Calculated properties

MS2 gives HfCu2Se2S (#11) a CBM effective mass of 0.52 m₀.